Computed values

Compound & Symmetry & Functional & Result \\
\hline
NaLaP2O7 & Pnma & r2SCAN meta-GGA & mean Bader charge (Na) 0.91 e; mean Bader charge (La) 2.34 e; mean Bader charge (P) 3.87 e; mean Bader charge (O) -1.57 e \\
Ca1 Ga2 Te4 & I422 & r²SCAN+rVV10 & electron density of states mass 0.20 m_e; effective density of conduction states at 300 K 2.3e+18 per cm³; distance to the next conduction band 2.30 eV; hole mass 0.38 m_e; hole density of states mass 0.73 m_e; effective density of valence states at 300 K 1.5e+19 per cm³ \\